DFT results

crystal & case & functional & remark & surface binding energy of the adsorbate, E$_b$ (negative if bound) [eV] & ΔΔE_ads vs. clean surface (positive = weaker binding) [eV] \\
\hline
HCHO adsorbed on Ru(0001) already carrying 5.9 CH$_3$ adsorbates per square nanometre & simulation cell of 1.02 nm² in the surface plane & RPBE//rev-vdW-DF2 & the same calculation in rev-vdW-DF2 missed its lab check on clean surfaces & -0.26 & 0.33 \\